PtCoFe6 [R-3m], neutral iron vacancy defect (Vac_Fe) (next to 3 Co, 10 Fe and 1 Pt), 32-atom cell, from the pure elements
functional: r²SCAN
remark: doubtful: it includes the strain energy of another functional's geometry
formation energy: 2.41 eV

Ta3WMo2 [Amm2], neutral Ta vacancy (next to 2 Mo, 4 Ta and 2 W), 36-atom cell, from the pure elements
functional: GGA-PBEsol
formation energy: 4.05 eV

HgZn2Sn3P6 [P-4m2], neutral phosphorus antisite on the zinc site (P_Zn), 24-atom cell, from the pure elements
functional: GGA-PBEsol
remark: doubtful: it includes the strain energy of another functional's geometry
formation energy: 2.50 eV

layered LiNbO2, neutral niobium vacancy defect (Vac_Nb), 32-atom cell, from the pure elements
functional: GGA-PBE
remark: doubtful: it includes the strain energy of another functional's geometry
formation energy: 3.58 eV

In3Al2P2As3 [Cm], neutral Al-on-In antisite (next to 4 As), 30-atom cell, from the pure elements
functional: MACE-MPA-0 (machine-learned potential)
formation energy: -0.66 eV

InAlPSb [Pmm2], neutral indium antisite on the antimony site (In_Sb), 32-atom cell, from the pure elements
functional: revTPSS
remark: doubtful: it includes the strain energy of another functional's geometry
formation energy: 1.58 eV

TaMo2ReS8 [Pmm2], neutral native molybdenum interstitial (Mo_i), 24-atom cell, from the pure elements
functional: MACE-MPA-0+D3(BJ) (machine-learned potential)
formation energy: 0.22 eV

PtNi2 [Immm], neutral platinum antisite on the nickel site (Pt_Ni), 27-atom cell, Pt-rich
functional: GGA-PBEsol
formation energy: 0.10 eV

Sn2S2SeTe [P3m1], neutral tin vacancy defect (Vac_Sn) (next to 3 S and 3 Te), 24-atom cell, from the pure elements
functional: PBE+D3(BJ)
formation energy: 2.06 eV

InAlO2 [P6_3/mmc], neutral aluminum vacancy defect (Vac_Al), 32-atom cell, from the pure elements
functional: GGA-PBEsol
formation energy: 10.75 eV

Ca4Al6O13 [I-43m], neutral Ca vacancy, 46-atom cell, from the pure elements
functional: LDA
remark: doubtful: it includes the strain energy of another functional's geometry
formation energy: 10.14 eV

hexagonal CrSi2, neutral chromium vacancy defect (Vac_Cr), 27-atom cell, Si-rich
functional: RPBE
remark: doubtful: it includes the strain energy of another functional's geometry
formation energy: 1.69 eV

pyrite IrTe2, neutral iridium vacancy defect (Vac_Ir), 24-atom cell, Te-rich
functional: MACE-MPA-0 (machine-learned potential)
formation energy: -0.70 eV

GaAs, neutral native arsenic interstitial (As_i), 32-atom cell, As-rich
functional: LDA
remark: doubtful: it includes the strain energy of another functional's geometry
formation energy: 3.08 eV

Al8P3As5 [Cm], neutral arsenic vacancy defect (Vac_As) (site 1 of 5), 32-atom cell, from the pure elements
functional: PBE+D4
remark: doubtful: it includes the strain energy of another functional's geometry
formation energy: 4.12 eV

Ba2IrO4 [I4/mmm], neutral oxygen vacancy defect (Vac_O) (next to 2 Ir), 35-atom cell, from the pure elements
functional: r2SCAN+D3(BJ)-ATM
formation energy: 3.53 eV

PbCdI4 [R-3m], neutral I vacancy (next to 3 Cd), 24-atom cell, from the pure elements
functional: PBE+D3
formation energy: 3.34 eV

wurtzite AlAs, neutral arsenic vacancy defect (Vac_As), 36-atom cell, Al-rich
functional: PBE+D3(BJ)
remark: doubtful: it includes the strain energy of another functional's geometry
formation energy: 3.11 eV

Ge5SiN8 [F-43m], neutral germanium vacancy defect (Vac_Ge) (4-fold site), 28-atom cell, from the pure elements
functional: revPBE+D3(BJ)
remark: doubtful: it includes the strain energy of another functional's geometry
formation energy: 8.85 eV

Nb2CN [P-3m1], neutral nitrogen vacancy defect (Vac_N), under +2% of biaxial strain in the (0001) plane, 36-atom cell, from the pure elements
functional: GGA-PBEsol
formation energy: 2.12 eV

AuSn4 [C2/c], neutral N interstitial, 30-atom cell, from the pure elements
functional: r2SCAN+SOC
remark: doubtful: it includes the strain energy of another functional's geometry
formation energy: 1.09 eV

In2Ga4P3Sb3 [Pmm2], neutral Ga-on-Sb antisite (site 2 of 2), 24-atom cell, from the pure elements
functional: PET-MAD-S 1.6 (machine-learned potential)
formation energy: 0.87 eV

BN [P-6m2], neutral native nitrogen interstitial (N_i), 48-atom cell, B-rich
functional: rSCAN
remark: doubtful: it includes the strain energy of another functional's geometry
formation energy: 8.27 eV

Zr2Ti2CN3 [R3m], neutral Zr-on-Ti antisite (next to 3 C and 3 N), 32-atom cell, from the pure elements
functional: GGA-PBEsol
formation energy: 0.17 eV

Sn2SeS3 [P-3m1], neutral Se-on-Sn antisite (next to 4 S and 2 Se), 36-atom cell, from the pure elements
functional: r2SCAN+D3(BJ)
formation energy: 2.38 eV

Be5ZnO6 [Cm], neutral native oxygen interstitial (O_i), 36-atom cell, from the pure elements
functional: GGA-PBEsol
remark: doubtful: it includes the strain energy of another functional's geometry
formation energy: 2.48 eV

Ge3Sn2SiN8 [Pm], neutral Ge vacancy (site 3 of 3), 28-atom cell, from the pure elements
functional: MACE-MPA-0 (machine-learned potential)
formation energy: 8.30 eV

Ge3Sn [P-4m2], neutral lithium in an interstitial position (Li_i), 32-atom cell, Ge-rich
functional: GGA-PBEsol
formation energy: -0.17 eV

SnGeO4 [Pmn21], neutral Sn vacancy, 24-atom cell, from the pure elements
functional: AM05
remark: doubtful: it includes the strain energy of another functional's geometry
formation energy: 11.46 eV

LiTi3S6 [P-3m1], neutral Ti-on-Li antisite, 40-atom cell, from the pure elements
functional: PBE+D3(BJ)
formation energy: 0.29 eV

WSSe, neutral selenium antisite on the sulfur site (Se_S) in a sheet, 36-atom cell, from the pure elements
functional: GGA-PBEsol
remark: doubtful: it includes the strain energy of another functional's geometry
formation energy: 0.59 eV

HfTiTe4, neutral Ti vacancy in a sheet, 36-atom cell, from the pure elements
functional: rev-vdW-DF2
remark: doubtful: it includes the strain energy of another functional's geometry
formation energy: 3.74 eV